When a 2D sheet of tungsten disulphide (P6₃/mmc) (1 monolayer) is calculated with PBE+D3(BJ), the cleaving energy is 0.55 J m-2.
When GePdPt (Pm) is calculated with vdW-DF-C09, the formation energy is -0.45 eV per atom.
We ran HSE06@PBE on a (010)-oriented ordered Hf₀.₅Zr₀.₅S₂ surface (P2₁/c) (9.4 Å slab) and found that its theoretical smallest valence-to-conduction band gap at the same k-point is 1.836 eV.
When a (100)-oriented Ni₃Sn surface (Pmmn) (8.6 Å slab) is calculated with PBE (remark: doubtful), the electronic DOS in a window of about ±0.2 eV centered on the Fermi energy is 1.020 states/eV per atom.
When a neutral S-on-Se antisite in Cd2SSe (R-3m) (28-atom cell) is calculated with PBEsol, the electronic DOS in a window of about ±0.4 eV centered on the Fermi energy is 0.119 states/eV per atom.
When HfZrNbN3 (I4mm) is calculated with PW91, the theoretical electronic band gap is 0.00 eV.
We ran rev-vdW-DF2 on a 2D sheet of SSeW (Imm2) (N = 2 layers) and found that its EA is 3.93 eV.
When a (11-20) film of MgSe (about 8 Å thick, with Te for the outermost Se) is calculated with PW91, the theoretical electronic band gap is 2.70 eV.
We ran PBEsol on a sheet of Nb2MoWSe8 (remark: doubtful: the cells may differ in a second way, such as a distortion that only some of them made, so their differences needn't come from the stated change) and found that its alloy formation energy referenced to the corresponding NbWSe₄ and NbMoSe₄ sheets is -1.739 meV atom⁻¹.
When a bismuth-for-molybdenum substitution (next to 1 S and 5 Te) in MoSTe (Cm) (Bi doping level: 25%) is calculated with r²SCAN+D3(BJ), the theoretical E_gap (HOMO-LUMO) is 0.000 eV.
We ran PBE0@PBE on ordered In₀.₅Al₀.₅N (P3m1) and found that its theoretical smallest valence-to-conduction band gap at the same k-point is 2.542 eV. In experiments on In0.5Al0.5N (alloy, wurtzite, P63mc), the optical gap is 2.56 eV (film, sputtered on sapphire, degenerate n-type 10^20-10^21 cm-3, Burstein-Moss shifted).
When a film with its surfaces parallel to the (110) planes of AuInSn₂ (≈7-Å-thick layer with the outermost In substituted by Cu, indices in the ordered crystal's lattice basis) is calculated with PBEsol, the electron work function is 4.44 eV.